1. NiFe (space group R-3m), (10-10) surface, 5.0 Å film: EAM (force field) surface energy 1.79 J/m²
2. Nb2W3 (space group No. 12), (110)-oriented surface, 12.8 Å film: SevenNet-0 (machine-learned potential) surface energy 3.28 J/m²
3. CaFe2PAs (space group I4mm), (100) surface, 7.8 Å film: PBE (remark: doubtful) surface energy 1.63 J/m²
4. VWN2 (space group Imm2), (100) surface, 5.6 Å film: PET-OMAD-S (machine-learned potential) surface energy 2.82 J/m²